At the r2SCAN+rVV10 level, C₂₄H₃₂N₁₀NiO₁₀ [P1̄] shows a valence-band effective DOS at 300 K of 3.8e+20 cm^-3, a separation of the two highest valence bands in the VBM spin channel of 0.02 eV and an energy offset to the valence-band maximum of the other spin channel of 0.07 eV.
At the r2SCAN+U level, TlBiMnF₆ [P3̄1c] shows a valence-band effective DOS at 300 K of 2.1e+20 cm^-3, a separation of the two highest valence bands in the VBM spin channel of 0.00 eV and an energy offset to the valence-band maximum of the other spin channel of 1.01 eV.
According to r2SCAN+U+rVV10, CrF5 [C2/c] has a valence-band effective DOS at 300 K of 1.3e+21 cm^-3, a separation of the two highest valence bands in the VBM spin channel of 0.00 eV and an energy offset to the valence-band maximum of the other spin channel of 1.15 eV.
According to r2SCAN+U, ZnV₃O(PO₄)₃ [P2₁/m] has a valence-band effective DOS at 300 K of 2.9e+20 cm^-3, a separation of the two highest valence bands in the VBM spin channel of 0.22 eV and an energy offset to the valence-band maximum of the other spin channel of 0.35 eV.